Ta diffusion along the Σ5 (310)[001] symmetric tilt grain boundary in fcc Rh / GGA-PBEsol (remark: the same calculation in r2SCAN missed its lab check) / energy penalty for substitutional occupancy by Ta relative to its most stable state there 0.00 eV / substitutional tantalum–rhodium vacancy pair energy relative to the most stable tantalum state there 1.44 eV / excess energy of interstitial or interstitialcy Ta over the most favorable Ta state there 1.02 eV
Ta diffusion in bulk Ru / RPBE (remark: the same calculation in r2SCAN missed its lab check) / energy penalty for substitutional occupancy by Ta relative to its most stable state there 0.00 eV / substitutional tantalum–ruthenium vacancy pair energy relative to the most stable tantalum state there 2.57 eV